{"compound": "elementary step SiHSiH* → 2SiH* on the Rh(100) surface", "method": "rev-vdW-DF2", "remark": "this method missed its lab check; an adsorbate has partly split", "activation energy from the adsorbed reactant [eV]": 1.12}
{"compound": "the reaction Cu(Me-amd)* → Cu(CH3NC(CH3)NCH2)* + H* on Al-terminated θ-CuAl2(001) precovered with 2.2 Me-amd per nm²", "system": "1.83 nm² cell, Me-amd: N,N'-dimethylacetamidinate", "method": "optB88-vdW//rev-vdW-DF2", "remark": "the same calculation in rev-vdW-DF2 missed its lab check on clean surfaces' barriers; the surface itself rearranges; it may split as it lands; the layer has a lower arrangement that the search missed; the layer rearranges into a higher form than its reference, and a lower one may exist", "activation energy from the adsorbed reactant [eV]": 1.94}
{"compound": "the reaction Ru(EtCp)2* → Ru(EtCp)* + (EtCp)* on Al-terminated RuAl(100) precovered with 14.9 Al per nm²", "system": "1.61 nm² cell", "method": "rev-vdW-DF2", "remark": "this method missed its lab check on clean surfaces' barriers; the barrier may be too high, as the path starts above the reactants' lowest state; the layer is metastable; the path may rise further; only an estimate, as no saddle converged", "activation energy from the adsorbed reactant [eV]": 2.74, "transition-state energy relative to the gas-phase reactant [eV]": 1.77}
{"compound": "reaction Al(CH3)* → Al* + CH3* on Al/Rh-terminated RhAl(110) precovered with 5.9 P per nm²", "system": "A = 1.01 nm²", "method": "r2SCAN+rVV10//rev-vdW-DF2", "remark": "the same calculation in rev-vdW-DF2 missed its lab check on clean surfaces' barriers; the surface itself rearranges; the barrier may be too low, as DFT didn't follow the whole path", "activation energy from the adsorbed reactant [eV]": 1.69, "reverse reaction barrier with respect to separately adsorbed products [eV]": 1.59, "transition-state energy relative to that on the clean surface, both referenced to the gas phase [eV]": 0.00}